Simulation summary

At the HSE06 level, chalcopyrite GaCuSe2 (biaxially strained by +1.6% in the (110) plane) shows a cell length a of 5.665 Å, a lattice constant c of 11.29 Å, a crystallographic density Dx of 5.341 g/cm^3, a mean nearest-neighbor separation of 2.440 Å, a shortest Ga–neighbor distance in the first coordination shell of 2.436 Å and a maximum first-shell bond length around gallium of 2.449 Å. In experiments on unstrained GaCuSe2 (chalcopyrite, I-42d), a = 5.59, c = 10.974 Å and the density is 5.56 g/cm³.
According to PET-MAD-S 1.6 (machine-learned potential), Rb2Cd2PBi (P4mm) has a bulk modulus K of 23 GPa.